Cu<sub>3</sub>STaTe<sub>3</sub> [R3m]; r2SCAN+rVV10 and r2SCAN; position of the strongest Raman peak: 202 1/cm; percentage contribution of the strongest mode to the total integrated Raman intensity: 45; Raman efficiency of the strongest peak: 5600 ×10⁻⁹ per cm per sr; Raman scattering efficiency integrated over the whole spectrum: 12000 ×10⁻⁹ per cm per sr; ⟨ε<sub>∞</sub>⟩: 8.18
AgAl<sub>5</sub>S<sub>8</sub> [F-43m]; r2SCAN meta-GGA; position of the strongest Raman peak: 471 1/cm; percentage contribution of the strongest mode to the total integrated Raman intensity: 44; Raman efficiency of the strongest peak: 260 ×10⁻⁹ per cm per sr; Raman scattering efficiency integrated over the whole spectrum: 590 ×10⁻⁹ per cm per sr; ⟨ε<sub>∞</sub>⟩: 5.95
AlSe<sub>6</sub>Y<sub>3</sub> [Cmc2<sub>1</sub>]; r2SCAN+rVV10 and r2SCAN; position of the strongest Raman peak: 176 1/cm; percentage contribution of the strongest mode to the total integrated Raman intensity: 11; Raman efficiency of the strongest peak: 250 ×10⁻⁹ per cm per sr; Raman scattering efficiency integrated over the whole spectrum: 2300 ×10⁻⁹ per cm per sr; ⟨ε<sub>∞</sub>⟩: 6.64
Na3ReO5 [P3121]; r2SCAN meta-GGA; position of the strongest Raman peak: 893 1/cm; percentage contribution of the strongest mode to the total integrated Raman intensity: 35; Raman efficiency of the strongest peak: 210 ×10⁻⁹ per cm per sr; Raman scattering efficiency integrated over the whole spectrum: 600 ×10⁻⁹ per cm per sr; ⟨ε<sub>∞</sub>⟩: 3.00